Calculated properties

[GGA-PBEsol] GdTiO3 (Pnma), (100) surface plane, slab thickness = 5.6 Å: surface energy γ = 1.3 J/m2
[r2SCAN+rVV10] molybdenum trioxide-II (P21/m), substitutional ruthenium impurity at the molybdenum site, substitution level 1/8 (remark: doubtful): max. atomic spin moment ms = 0.798 μB
[HSE] NaGeP (P63mc), (11-20) surface plane, slab thickness = 10.9 Å: valence band maximum below the vacuum level = 4.0 eV
[r²SCAN] HfPdAs (P-62m): DOS near EF (about ±0.2 eV) = 0.592 states/eV per atom
[LDA] Pb2CdSnTe4 (P4mm), substitutional phosphorus impurity at the tellurium site (next to 1 Cd, 1 Pb and 4 Sn), substitution level 1/16: substitutional energy = 1.2 eV
[LDA] NbSn2S6, neutral sulfur-on-tin antisite in a sheet, 27-site supercell (remark: doubtful): work function Φ = 5.8 eV
[r²SCAN] CaFeO2Cl (C2/m), (100) surface plane, slab thickness = 14.1 Å (remark: not the ground state): surface energy γ = 0.7 J/m2
[r²SCAN] Cu2CdIn2Se5 (P1), neutral cadmium-on-copper antisite (site 1 of 2), 30-site supercell: mean radial displacement of the defect's first coordination shell (positive outward) = 0.206 Å, maximum host-atom displacement = 0.218 Å
[GGA-PBEsol] W4C3Si (P63/mmc), In substituting for Si, 25% In: DOS near EF (about ±0.4 eV) = 0.516 states/eV per atom
[HSEsol+SOC] GaGe2Bi, (110)-oriented film, ≈8-Å-thick layer: calculated Eg = 0.0 eV
[HSE] Mg4In5Ga (P-1), (100) surface plane, slab thickness = 10.2 Å: calculated Eg = 0.0 eV
[MACE-MPA-0 (machine-learned potential)] Ta2W3S9Se (R3m), neutral W vacancy (site 2 of 3), 45-atom cell, from the pure elements (remark: doubtful: it includes the strain energy of another functional's geometry): formation energy E_f = 4.8 eV
[LDA] Sr2Cu2CoO2S2 (I4/mmm), (100) surface plane, slab thickness = 7.6 Å: DOS near EF (about ±0.2 eV) = 0.438 states/eV per atom, spin polarization ratio near the Fermi energy = -79.25 %, max. atomic spin moment ms = 2.161 μB
[r²SCAN] Au2Ag7 (P-31m), substitutional indium impurity at the silver site (next to 10 Ag and 2 Au), substitution level 1/21 (remark: doubtful): DOS near EF (about ±0.4 eV) = 0.300 states/eV per atom
[HSE] MoPt2Cu (Cmmm): DOS near EF (about ±0.4 eV) = 0.438 states/eV per atom
[GGA-PBEsol] ZrPt7Ge2 (Fmmm): DOS near EF (about ±0.4 eV) = 0.281 states/eV per atom
[HSE] LaCuZr2N4 (P21/m), substitutional lead impurity at the copper site, substitution level 1/4: calculated maximum bandgap in the neighbourhood of the Fermi energy = 0.744 eV, calculated energy gap between occupied and unoccupied states = 0.000 eV
[HSE] Ba2SrRuO6 (R-3), substitutional nitrogen impurity at the oxygen site, substitution level 1/24 (remark: not the ground state): total spin magnetic moment of the cell = 7 μB, max. atomic spin moment ms = 1.224 μB
[GGA-PBEsol] TiRh4Zn2Ge (P4/mmm), Si substituting for Ge, 1 in 4: DOS near EF (about ±0.4 eV) = 0.336 states/eV per atom
[GGA-PBEsol] Li2WF6 (P-31m) (remark: doubtful: the average over energy may be far from the value at the Fermi level itself, and can even change the other way): DOS near EF (about ±0.4 eV) = 0.904 states/eV per atom
[LDA] In2S (R-3m), Pb substituting for In (3-fold site), 1 in 16 (remark: doubtful: it includes the strain energy of another functional's geometry): substitutional energy = 0.5 eV
[r²SCAN] Ag3Cu7 (P4/mmm): DOS near EF (about ±0.2 eV) = 0.305 states/eV per atom
[LDA] GaAl3As2Sb2 (P3m1), substitutional cadmium impurity at the gallium site, substitution level 1/4 (remark: doubtful: it includes the strain energy of another functional's geometry): substitutional energy = 0.5 eV
[r²SCAN] Pd5Ni4 (Immm), (001) surface, 10.8 Å film: net spin moment = 0.6 Bohr magnetons per atom